First-principles data

crystal & system & theory & remark & result \\
\hline
a-In-Zn-O (cation ratio In:Zn = 1:1) & O atom (bonded to 1 In and 2 Zn; 3.90 Å from the defect) at interstitial H (charge +1; as a hydroxyl; nearest metals In at 2.5 Å, In at 2.7 Å, In at 2.7 Å, Zn at 2.8 Å and Zn at 2.9 Å) & HSE06 on r²SCAN geometries & such values missed their lab check; a learned potential made the glass; includes a lasting rearrangement of the glass; the sign means little, as η is near 1 & quadrupole coupling C_Q of ¹⁷O 3.21 MHz \\
the reaction MoO(N(CH3)2)* → Mo(N(CH3)2)* + O* on Mo(111) & - & harmonic transition-state theory on optB88-vdW//rev-vdW-DF2 & the same calculation in rev-vdW-DF2 missed its lab check on barriers & log10 of the forward rate constant in s⁻¹ (200 °C) 3.5; log10 of the forward rate constant in s⁻¹ (300 °C) 5.1; log10 of the forward rate constant in s⁻¹ (400 °C) 6.3; log10 of the backward rate constant in s⁻¹ (300 °C, per site at unit coverages) 7.6 \\